Computed values

Y2Pt4P3 [I-4m2] by r²SCAN => interband ε2 (3 eV) 15, interband ε2 (5 eV) 9.5